Q: What does r2SCAN meta-GGA give for SrMg$_4$Pd$_2$ (P4$_2$/mnm, #136)?
A: The formation energy is -0.48 eV/atom.

Task: estimate the r2SCAN meta-GGA result for Cu3Ag3Zn2 (Amm2).
Answer: states at the Fermi level per eV per atom of its element (Cu 3d) 0.079, states at the Fermi level per eV per atom of its element (Ag 4d) 0.037 and states at the Fermi level per eV per atom of its element (Zn 3d) 0.005

Q: What does r2SCAN meta-GGA give for La$_2$Ni$_3$Sb$_4$ (P-4m2, #115)?
A: The reflectance (450 nm) is 43 %, the reflectance (550 nm) is 45 %, the reflectance (633 nm) is 48 % and the reflectance (650 nm) is 48 %.

Task: estimate the r2SCAN+U result for YTiSi2O7 (C2).
Answer: bulk modulus 158 GPa

Q: What does r2SCAN meta-GGA give for Mg$_4$Pd$_3$Sn$_8$ (P-4m2, #115)?
A: The formation energy is -0.24 eV/atom.

Q: What does r2SCAN+rVV10 give for Na$_3$CrV$_2$Te$_6$ (C2/m, #12)?
A: The sizes of spin moments (with spin-orbit coupling, Cr) is 3.22 μB, the sizes of spin moments (with spin-orbit coupling, V) is 2.19 μB, the sizes of spin moments (with spin-orbit coupling, Te) is 0.14 μB and the net spin moment (with spin-orbit coupling) is 7.19 μB per formula unit.

Task: estimate the r2SCAN meta-GGA result for CoNiGa2 (P4/mmm).
Answer: mean interband ε2 from 800 to 2500 nm 8.6

Q: What does r2SCAN+rVV10 give for K$_3$Pb$_2$PaS$_6$ (C2/m, #12)?
A: The mean Bader basin volume (K) is 21.2 Å³, the mean Bader basin volume (Pb) is 25.1 Å³, the mean Bader basin volume (Pa) is 19.0 Å³ and the mean Bader basin volume (S) is 32.8 Å³.

Task: estimate the r2SCAN meta-GGA result for Sr$_4$InGe (C2/c, #15).
Answer: resistivity times mean free path along worst axis 149 ×10⁻¹⁶ Ω m² and spin polarisation of current -7 %

Q: What does r2SCAN meta-GGA give for Zr$_3$Ir$_2$PtAl$_3$ (P-62m, #189)?
A: The resistivity times mean free path along worst axis is 49.9 ×10⁻¹⁶ Ω m².

Q: What does r2SCAN+rVV10 shifted to the HSE06 gap give for C$_8$H$_6$Br$_2$HgN$_4$ (P2$_1$/c, #14)?
A: The refractive index at 589 nm (along b) is 1.86, the refractive index at 589 nm (at 39° from c) is 1.91 and the refractive index at 589 nm (at 43° from a) is 2.20.

Task: estimate the r2SCAN meta-GGA result for Sr$_2$NiRh$_3$Sb$_4$ (P-4m2, #115).
Answer: density 7.80 g/cm³

Q: What does r2SCAN meta-GGA give for PrNiP (P63/mmc)?
A: The shear modulus is 55.8 GPa, the Young's modulus is 145 GPa, the Poisson ratio is 0.30, the density is 6.84 g/cm³, the hydrostatic bulk modulus is 118 GPa and the universal anisotropy index is 0.18.

Task: estimate the r2SCAN meta-GGA result for Ti$_4$RhPt$_3$ (Pm, #6).
Answer: elastic constant (C46) 2.2 GPa

Q: What does r2SCAN+U give for Ca$_3$Co(SeO$_3$)$_4$ (I4$_1$/a, #88)?
A: The energy above hull is 0.0 meV/atom and the density is 3.51 g/cm³.

Q: What does r2SCAN meta-GGA give for La$_6$CN$_3$F$_2$ (C2/m, #12)?
A: The interband ε2 (0.5 eV) is 27, the interband ε2 (0.75 eV) is 17, the interband ε2 (1 eV) is 7.5, the interband ε2 (1.25 eV) is 4.2, the interband ε2 (1.5 eV) is 3.9 and the interband ε2 (2 eV) is 3.0.

Task: estimate the r2SCAN+U+rVV10 result for RbFeRuCl$_6$ (C2, #5).
Answer: energy above hull 45 meV/atom and density 3.04 g/cm³

Q: What does r2SCAN meta-GGA give for AgGaSn$_3$ (C2/m, #12)?
A: The field gradient Vzz (Ag) is 2.39 ×10²¹ V/m², the field gradient's asymmetry (Ag) is 0.92, the field gradient Vzz (Ga) is -6.15 ×10²¹ V/m², the field gradient's asymmetry (Ga) is 0.76, the quadrupole coupling size (Ga) is 25.4 MHz and the highest NQR line (Ga) is 13.9 MHz.

Task: estimate the r2SCAN meta-GGA result for Sr$_4$CaAu$_2$O$_8$ (I4/mmm, #139).
Answer: hole mass (in the ab plane) 1.4 m_e and hole mass (along c) 3.4 m_e

Task: estimate the HSE06 hybrid DFT result for K5FeO4 (Pbca).
Answer: calculated band gap 3.37 eV

Q: What does r2SCAN meta-GGA give for Ta$_2$MnFe$_3$ (R-3m, #166)?
A: The elastic constant (C11) is 361 GPa, the elastic constant (C12) is 124 GPa, the elastic constant (C13) is 98.6 GPa, the elastic constant (C33) is 349 GPa, the elastic constant (C44) is 108 GPa and the elastic constant (C14) is 13.7 GPa.

Q: What does r2SCAN+rVV10 give for Cs$_2$HoYSe$_4$ (P2/m, #10)?
A: The electrons per atom (filled shells, Cs 5p) is 6.0, the band centre from the valence band top (filled shells, Cs 5p) is -8.32 eV, the electrons per atom (filled shells, Ho 5d) is 1.8, the electrons per atom (filled shells, Y 4d) is 1.7, the electrons per atom (filled shells, Se 4p) is 4.9 and the band centre from the valence band top (filled shells, Se 4p) is -1.51 eV.

Q: What does r2SCAN meta-GGA give for Ca2MgIr2Al (Ibam) (remark: metallic, and in good metals electrons carry most of the heat)?
A: The bulk over shear modulus is 2.07, the longitudinal sound speed is 4.12 km/s, the transverse sound speed is 2.24 km/s, the mean sound speed is 2.49 km/s, the Debye temperature is 271 K and the minimum lattice thermal conductivity is 0.63 W/(m K).

Task: estimate the r2SCAN+rVV10 result for In$_5$Bi$_6$ (Immm, #71).
Answer: states at the Fermi level per eV per atom of its element (In 5s) 0.13, states at the Fermi level per eV per atom of its element (In 5p) 0.25, states at the Fermi level per eV per atom of its element (Bi 6s) 0.036 and states at the Fermi level per eV per atom of its element (Bi 6p) 0.48